Computed values

Compound, Symmetry, Theory, Mean Bader basin volume (Hf) [Å³], Mean Bader basin volume (Zn) [Å³]
HfZn4, #74, r²SCAN, 15.0, 15.7